Computed values

* LaZn (110) on NdZn (110): r²SCAN+rVV10 work of separation 2.10 J/m², shortest distance across 3.15 Å, contact potential -0.282 eV
* AgGaTe2 (101) on BP (110): r²SCAN+rVV10 work of separation 0.889 J/m², shortest distance across 2.16 Å, interface dipole -0.201 eV
* CuAl2 (110) on LaRu2 (111): r²SCAN+rVV10 work of separation 3.61 J/m², shortest distance across 2.42 Å, contact potential 1.67 eV
* I4/mmm Bi2O2Se(103) on Pm-3m SrTiO3(110): r²SCAN+rVV10 work of separation 1.24 J/m², shortest distance across 1.87 Å, interface dipole 0.0150 eV